Calculated properties

Q: What does PBEsol give for NiWO4 (#13) ((001) biaxial strain, ε_∥ = +2%, ε_⊥ = 0) (remark: not the ground state)?
A: The lowest zone-center optical phonon frequency (negative if imaginary) is 90.42 cm⁻¹.

Task: estimate the PBEsol result for CdZnO2 (#141).
Answer: lowest zone-center optical phonon frequency (negative if imaginary) -85.44 cm⁻¹

Q: What does PET-OMat-S (machine-learned potential) give for SrRhGe3 (#107)?
A: The lowest zone-center optical phonon frequency (negative if imaginary) is 95.31 cm⁻¹.

Q: What does rVV10 give for Ta3S2 (#139)?
A: The lowest zone-center optical phonon frequency (negative if imaginary) is 60.23 cm⁻¹.